bixbyite In2O3 [Ia-3, No. 206], complex formed by a Zr-for-In substitution and an In vacancy defect (ZrIn–VIn), charge -1, spin 1/2, on the In site with 6 O at a mean 2.18 Å and the In site with 6 O at a mean 2.19 Å, about C1 symmetry, nucleus: In with 6 O at 2.06 to 2.30 Å, 2.3 Å from the atom with the most spin by PBEsol on HSE06 geometries (remark: this charge is never the stable one; the isotropic part lacks core polarization) -> ¹¹⁵In isotropic hyperfine constant -131 MHz, ¹¹⁵In dipolar hyperfine coupling T (A∥ = A_iso + 2T) -2.15 MHz